{"formula": "CsSnClIBr", "sg": "P4/mmm", "xc": "GGA-PBE", "hole effective mass (harmonic mean over directions) [m₀]": 0.058}
{"formula": "Ga2AlAs3", "sg": "Imm2", "case": "+1.6% uniaxial strain along [010], other dimensions held", "xc": "GGA-PBE", "mean NN distance [Å]": 2.493, "shortest Ga–X distance (X in the first shell) [Å]": 2.497, "distance from gallium to the furthest atom in its first coordination sphere [Å]": 2.512}
{"formula": "antimony(III) selenide", "sg": "Pnnm", "observed": "Sb2Se3 (orthorhombic, Pnma): smallest direct gap 1.17 eV (298 K)", "xc": "HSE06@PBE", "calculated lowest direct band-gap energy E_dir [eV]": 0.680}
{"formula": "HfTi2NbO8", "sg": "Imm2", "xc": "r²SCAN", "electronic DOS in a window of about ±0.4 eV centered on the Fermi energy [states/eV per atom]": 0.352, "spin polarization P close to the Fermi level [%]": 61.54, "largest single-site spin moment (m_max) [Bohr magnetons]": 0.350}